1. a single Ir adatom on two layers of pseudomorphic Ir on Rh(111): r2SCAN+rVV10 (remark: this method missed its lab check on metal adatoms; the program warned about an electronic state; functionals disagree on its spin; the slab's magnetism may be an artefact; the added element's arrangement is assumed) energy change on adsorbing an isolated atom on the surface (negative if bound) -5.428 eV